gaseous AlMe2(NEtMe), name: (ethylmethylamido)dimethylaluminium by binary-encounter-Bethe (BEB) theory on Hartree-Fock orbitals with an ωB97M-V threshold (remark: not checked against measurements) → maximum total electron-impact ionization cross section 19.4 Å², electron energy E_max at peak ionization cross section 72 eV
gaseous BH2(NEt2), name: (diethylamino)borane by binary-encounter-Bethe (BEB) theory on Hartree-Fock orbitals with an ωB97M-V threshold (remark: not checked against measurements) → maximum total electron-impact ionization cross section 15.0 Å², electron energy E_max at peak ionization cross section 76 eV